DFT results

Compound	System	Theory	Remark	log10 of the thermal desorption rate constant k_des in s⁻¹ at 200 °C	log10 of the thermal desorption rate constant k_des in s⁻¹ at 300 °C	log10 of the thermal desorption rate constant k_des in s⁻¹ at 400 °C
Ru(PhEt)(chd) adsorbed on Ru(10-15)	PhEt: ethylbenzene, chd: 1,3-cyclohexadiene	detailed balance with unit sticking on optB88-vdW//rev-vdW-DF2	the same calculation in rev-vdW-DF2 missed its lab check on binding energies; a bond is so stretched that an adsorbate may be little more than its pieces; some starts fell apart, so it may be short-lived	-39.0	-28.8	-21.8